r²SCAN predicts that TaPd2 [Immm] has an average Bader charge of Ta of 1.34 e and an average Bader charge of Pd of -0.67 e.
r²SCAN predicts that Sr₅Ge₂Bi [I4/mcm, no. 140] has an average Bader charge of Sr of 1.27 e, an average Bader charge of Ge of -1.93 e and an average Bader charge of Bi of -2.16 e.